Simulation summary

1. amorphous In-Ga-Zn-O (In:Ga:Zn = 2:1:1), O atom (bonded to 1 In and 2 Ga; 2.87 Å from the defect) at an O vacancy with one H 2.1 Å away (charge -1; as H on metal; the missing O was bonded to 2 Ga and 1 Zn; the metals nearest to the vacant site are Ga at 1.6 Å, Zn at 1.9 Å, Ga at 1.9 Å, Ga at 2.7 Å and Zn at 3.4 Å): HSE06 on r²SCAN geometries (remark: such values missed their lab check; a learned potential made the glass; it may ionize in a larger cell; metals trap two of the electrons, and in HSE06 such forms are almost never as stable as charge +1) ¹⁷O NMR quadrupolar coupling parameter C_Q 5.08 MHz
2. theta-aluminum oxide, defect pair of a F dopant on an O site and a Mg dopant on an Al site, charge -1, spin 1/2, on the O site with 3 Al at a mean 1.83 Å and the Al site with 6 O at a mean 1.93 Å, about C1 symmetry, nucleus: Al with 4 O at 1.74 to 1.84 Å, 2.63 Å from the atom with the most spin: r²SCAN on HSE06 geometries (remark: this charge is never the stable one) quadrupole coupling constant CQ(²⁷Al) -7.08 MHz, integrated spin magnetization in the atom's Voronoi volume 0.170 electrons
3. an extra Cl atom in amorphous Ta75Si25, in one cell, at the highest saddle of the easiest endless path, with nearby atoms Si 2.34, Ta 2.37, Ta 2.38, Ta 2.40, Ta 2.80 Å away: DFT (r2SCAN) (remark: a learned potential made the glass) Bader atomic charge q(Cl) -1.05 e, estimated partial volume per Cl atom 18.0 Å^3, maximum host-atom displacement (Si atom) 1.41 Å
4. elementary step HCOOH* → HCO* + OH* on Ir(111) at an Cl precoverage of 7.8 nm⁻², 1.03 nm² cell: optB88-vdW//rev-vdW-DF2 (remark: the same calculation in rev-vdW-DF2 missed its lab check on clean surfaces' barriers; the layer rearranges into a higher form than its reference, and a lower one may exist; the search may have missed a lower arrangement of the layer) forward activation barrier from the adsorbed reactant 1.08 eV, Ea,rev (from separately adsorbed products) 0.45 eV, apparent activation barrier, referenced to the gas-phase reactant 0.72 eV
5. gaseous MoCl2Br, name: bromodichloromolybdenum: G0W0@ωB97X-D3(BJ)//ωB97X-D3(BJ) (remark: not checked against measurements) vertical ionization energy from occupied level 1 (counted from the HOMO, degenerate levels as one) 9.2 eV, vertical ionization energy from occupied level 2 (counted from the HOMO, degenerate levels as one) 9.3 eV, vertical ionization energy from occupied level 3 (counted from the HOMO, degenerate levels as one) 9.8 eV, vertical ionization energy from occupied level 4 (counted from the HOMO, degenerate levels as one) 11.4 eV, vertical ionization energy from occupied level 5 (counted from the HOMO, degenerate levels as one) 12.0 eV, vertical ionization energy from occupied level 6 (counted from the HOMO, degenerate levels as one) 12.3 eV
6. germanium (Ge), Re at a substitutional site, in its lowest form at each charge: DD-r²SCAN relaxation volume in charge state 0 0.5 Å^3, lowest (most negative or least positive) strain derivative of the formation energy among defect orientations, (001) biaxial tension, q = 0 -9 meV/%, max. slope of formation energy vs. (001) biaxial tensile strain across orientational variants of the defect, charge 0 8 meV/%, rate of change of the formation energy with uniaxial-stress tensile strain along [110], q = 0, lowest value over orientations -4 meV/%, strain derivative of the defect formation energy for uniaxial stress along [110] (tensile strain positive), charge state 0, maximum over defect orientations 4 meV/%
7. entrance-channel complex of the gas-phase Ta(NH₂)₃I₂ + NH₃ → Ta(NH₂)₄I + HI protolysis, singlet: PW6B95-D3(BJ)//ωB97X-D3(BJ) (remark: not checked against measurements) 298 K enthalpy referenced to the isolated reactants -89.6 kJ mol⁻¹
8. B on Si's site with added H near the interface of nitrided SiO2 on 4H-SiC(11-20), 1.9 Å into the 4H-SiC from interface 1: DFT (r2SCAN) (remark: one site in one model; shallow levels aren't counted) energetically favored charge state across the whole 4H-SiC bandgap 0.00 e
9. bare Ru(0001), gain peak (mostly the umbrella of CH3 bonded to N) in the infrared difference spectrum (after less before, reacting groups only, field normal to the surface, 20 cm-1 line width) of the step Ti(NMe2)4 → Ti(NMe2)3* + NMe2*, 1.0 nm² cell: r²SCAN+rVV10 (remark: not checked against measurements; the product may have lower forms) integrated absorption intensity A gained per cell, as for one IR line of equal height 2.5 km/mol
10. amorphous gallium zinc oxide with an atomic Ga:Zn ratio of 1:1, O atom (neighbours Ga at 1.84 Å (which has 4 O), Zn at 2.01 Å (4 O), Zn at 2.04 Å (4 O), Ga at 2.22 Å (5 O)), defect-free, quenched sample 7, 1 eV broadening, energy scale calibrated to ZnO's measured peak: LAK with a full core hole on r²SCAN geometries (remark: not checked against measurements; a learned potential made the glass) O K-edge XAS peak cross-section (1st of 2 peaks) 1.12 Mb, O K-edge XANES peak height (absolute cross section, 2nd of 2 peaks) 0.45 Mb
11. beta-Ga₂O₃ (010) (clean surface), surface Ga atom (bonded to 5 O; 1.7 Å below the adsorbate-free surface's top heavy atom) beside reacted SiCl4 (split into Cl2Si (on O) and 2 × Cl (on Ga)), coverage 0.73 per nm²: HSE06 ΔSCF on r²SCAN+rVV10 geometries (remark: its lab check passed, but had no case like this; the surface is metastable, as it has a lower form; its calibration, in a metal, may not carry over; other products may be lower) Ga 2p3/2 binding energy (referenced to the vacuum level of the adsorbate-free surface, calibrated to one measured line) 1124.11 eV
12. H at an O vacancy site in amorphous In Ti oxide with In and Ti in the atomic ratio 5:1, charge +1, with H bonded to In at 1.77 Å, In at 1.98 Å, and 2.50 Å from the nearest O: DFT (r2SCAN) (remark: a learned potential made the glass; this method's wavenumbers just missed their lab check) maximum harmonic vibrational wavenumber of H 1752 1/cm, Bader atomic charge of H -0.41 e